DFT results

ZnS [F-43m], In migration by the interstitial mechanism, zinc-blende, charge +1; r2SCAN; migration barrier (in all three dimensions) 0.39 eV
ZnSe (zinc selenide), C_i diffusion, zinc-blende, q = 0, unpaired electrons: 2; RPA+ on HSE06's orbitals (remark: If the spin changes on the way, to 0 unpaired electrons, the barrier in r2SCAN could be as low as 0.99 eV; If the spin changes on the way, to 0 unpaired electrons, the barrier in HSE06 could be as low as 0.88 eV; In r2SCAN, in the smaller cell, this record's own spin lies at only 0.86 eV at the highest saddle of the path with 0 unpaired electrons; this method missed its lab check); migration barrier (in all three dimensions) 1.32 eV
Al2O3 [R-3c], Ge migration by the interstitial mechanism, corundum, charge +4; r2SCAN; migration barrier (in all three dimensions) 3.48 eV
BeO (beryllium oxide), H_i diffusion, wurtzite, q = -1; RPA+ on HSE06's orbitals (remark: this method missed its lab check); migration barrier (within the (0 0 1) plane) 1.40 eV
Sc2O3 (scandium oxide) [Ia-3, no. 206], Sc-vacancy-assisted migration of Sc-site In, bixbyite, q = -3; HSE06; migration barrier (in all three dimensions) 2.48 eV; top of the highest hop in which the guest moves 2.22 eV
HfO2 (hafnium oxide), Hf-vacancy-assisted migration of Hf-site Mg, monoclinic, q = -6; RPA+ on r2SCAN's orbitals (remark: The guest and the vacancy have formal charges of one sign, so they may repel, and be kept together only by the definition; this method missed its lab check); migration barrier (along [0 0 1]) 2.13 eV
GeO2, He_i diffusion, α-quartz, q = 0; RPA+ on HSE06's orbitals (remark: this method missed its lab check); migration barrier (along [0 0 1]) 0.16 eV
ZnTe, Cl migration by the vacancy mechanism, zinc-blende, on Te's site, paired with a vacancy of Te, charge +1; RPA+ on HSE06's orbitals (remark: this method missed its lab check); migration barrier (in all three dimensions) 2.09 eV